DFT results

Formula, Space group, System, Method, Volume per atom [Å^3/atom]
RuCoNiSi6, Imm2, -, DFT-PBE, 13.7
MgSn2GeO4, Cm, -, rev-vdW-DF2, 15.3
RuAl2B6, R-3m, "ordered, space group R-3m, 42% unlike pairs", DFT-PBE, 8.5
Ag3IBr2, P-3m1, -, RPBE, 28.6